DFT results

Calculations on a free-standing (101) slab of polar orthorhombic (Pca21) Hf0.5Zr0.5O2 with 6 cation layers (polar axis c, Hf and Zr in alternate planes, with 1 × (OH⁻ added on the positive face and H⁺ added on the negative face) per 37 Å² cell) with r²SCAN+rVV10 (remark: not checked against measurements) yield a surface energy (mean of both faces, relative to the crystal and free H2O at 0 K) of 1.47 J/m², an energy relative to the bulk monoclinic (P21/c) phase and free H2O at 0 K of 600.1 meV per cation, an energy of the crystal that it was cut from relative to the bulk monoclinic (P21/c) phase of 38.7 meV per cation and an energy change from the bare film (per pair of charges put on the faces, taking up H2O, negative if favorable) of -3.115 eV.
Calculations on an unsupported 8-cation-layer HfO2 (011) slab cleaved from the monoclinic P21/c phase (2×1 cell, bare) with r²SCAN+rVV10 (remark: not checked against measurements) yield a surface energy (mean of both faces) of 1.98 J/m², an energy relative to the bulk monoclinic (P21/c) phase of 576.8 meV per cation and a magnitude of the difference between its faces' vacuum levels of 0.00 eV.
With optB88-vdW//rev-vdW-DF2, we obtain for a (100) slab of IrSi in Pnma, #62 (outer planes as cut: Si/Si/Ir2/Si at depths of 0.0/0.7/1.8/2.8 Å, axes: 5.6 × 3.3 × 6.3 Å) (remark: not checked against measurements) a surface energy (at mid-range chemical potentials) of 2.30 J/m².
With LDA on r²SCAN+rVV10 geometries, we obtain for a free-standing (001) film of 10 cation layers cut from rutile (P42/mnm) SnO2 (bare) (remark: not checked against measurements) a surface energy (mean of both faces) of 2.23 J/m², an energy relative to the bulk rutile (P42/mnm) phase of 628.9 meV per cation and a magnitude of the difference between its faces' vacuum levels of 0.00 eV.
Calculations on the (7 7 -1) surface of Cu in Fm-3m (unreconstructed, vicinal to (110)) with RPBE on rescaled PBEsol geometries (remark: not checked against measurements) yield a surface energy of 1.29 J/m².
With PBEsol on r²SCAN+rVV10 geometries, we obtain for a cubic-derived (Fm-3m) ZrO2 (100) film with 6 layers of metal ions and vacuum on both sides (bare, held to its symmetry) (remark: not checked against measurements; keeps its phase only while its symmetry is held) a surface energy (mean of both faces) of 2.24 J/m², an energy relative to the bulk monoclinic (P21/c) phase of 745.1 meV per cation and a magnitude of the difference between its faces' vacuum levels of 0.00 eV.
With optB88-vdW//rev-vdW-DF2, we obtain for the (210) surface of CoSi in P213 (outer planes as cut: CoSi/CoSi/CoSi/Si at depths of 0.0/1.4/1.6/1.7 Å) (remark: not checked against measurements) a surface energy of 2.66 J/m².
Calculations on the (5 -1 1) surface of TiN in Fm-3m (unreconstructed, vicinal to (100), second lowest-energy edge termination in PBEsol at midway chemical potentials, whose least coordinated atom is Ti with 3 neighbours, with 0.5 fewer N atoms per period than the crystal and its terraces would have) with LDA on rescaled PBEsol geometries (remark: not checked against measurements) yield a surface energy (chemical potentials midway between the pure elements' limits) of 2.69 J/m².
Calculations on a suspended 8-cation-layer-thick TiO2 membrane cut parallel to the (100) plane of anatase (I41/amd) (at -2% biaxial strain, bare) with r²SCAN+rVV10 (remark: not checked against measurements) yield a surface energy (mean of both faces, relative to the equally strained crystal) of 0.93 J/m² and a magnitude of the difference between its faces' vacuum levels of 0.00 eV.
With LDA on rescaled PBEsol geometries, we obtain for a (4-1-30) slab of Ru in P63/mmc, #194 (unreconstructed, terrace ending in a close pair of planes, vicinal to (10-10), second lowest-energy edge termination in PBEsol, whose least coordinated atom is Ru with 5 neighbours) (remark: not checked against measurements) a surface energy of 3.94 J/m².
Calculations on a free-standing rutile (P42/mnm) GeO2(101) slab with 6 cation layers (bare) with PBEsol on r²SCAN+rVV10 geometries (remark: not checked against measurements) yield a surface energy (mean of both faces) of 1.61 J/m², an energy relative to the bulk rutile (P42/mnm) phase of 387.3 meV per cation and a magnitude of the difference between its faces' vacuum levels of 0.01 eV.
With one-shot HSE06 on r²SCAN+rVV10 orbitals and geometries, we obtain for a freestanding (111)-oriented cubic fluorite CeO2 (Fm-3m) film 5 cation layers thick (with 7 H2O taken up on each face per 51 Å² cell) (remark: the same calculation in r2SCAN+rVV10 missed its lab check) a surface energy (mean of both faces, relative to the crystal and free H2O at 0 K) of -0.53 J/m² and an energy change from the bare film (per H2O taken up, negative if favorable) of -0.605 eV.
Calculations on a (110) slab of Mo3Si in Pm-3n, #223 (outer planes as cut: Si2/Mo2/Mo2/Mo2 at depths of 0.0/0.9/1.7/2.6 Å) with optB88-vdW//rev-vdW-DF2 (remark: not checked against measurements) yield a surface energy (at mid-range chemical potentials) of 2.09 J/m².
With PBEsol on r²SCAN+rVV10 geometries, we obtain for a free-standing (0001) film of 6 cation layers cut from hexagonal (P-3m1) La2O3 (indexed on a 3.9 × 3.9 × 6.1 Å cell, bare) (remark: not checked against measurements) a surface energy (mean of both faces) of 0.79 J/m², an energy relative to the bulk hexagonal (P-3m1) phase of 220.2 meV per cation and a magnitude of the difference between its faces' vacuum levels of 0.00 eV.
Calculations on a (112) slab of CoSi2 (fluorite structure, unreconstructed, terrace ending in a whole Si-Co-Si layer, vicinal to (111), second lowest-energy edge termination in PBEsol at midway chemical potentials, whose least coordinated atom is Si with 5 neighbours, stoichiometric) with RPBE on rescaled PBEsol geometries (remark: not checked against measurements) yield a surface energy of 1.72 J/m².
Calculations on a free-standing θ-Al2O3(-201) slab (C2/m) with 6 cation layers (indexed on a 11.8 × 2.9 × 5.6 Å cell, bare) with r²SCAN+rVV10 (remark: not checked against measurements) yield a surface energy (mean of both faces) of 1.63 J/m², an energy relative to the bulk α (corundum, R-3c) phase of 424.9 meV per cation, an energy of the crystal that it was cut from relative to the bulk α (corundum, R-3c) phase of 76.9 meV per cation and a magnitude of the difference between its faces' vacuum levels of 0.00 eV.
Calculations on a (101) slab of Al2Cu in I4/mcm, #140 (outer planes as cut: Al/Al/Cu/Al at depths of 0.0/1.2/1.5/1.9 Å, axes: 6.0 × 6.0 × 4.9 Å) with RPBE//rev-vdW-DF2 (remark: not checked against measurements) yield a surface energy (at mid-range chemical potentials) of 0.95 J/m².
With rev-vdW-DF2, we obtain for a (110) slab of Ni2Si in Pnma, #62 (outer planes as cut: Si/Si/Ni/Ni at depths of 0.0/0.2/0.4/0.7 Å, axes: 5.0 × 3.7 × 7.0 Å) (remark: not checked against measurements) a surface energy (at mid-range chemical potentials) of 2.21 J/m², a surface energy (Si-poor limit) of 2.37 J/m² and a surface energy (Si-rich limit) of 2.06 J/m².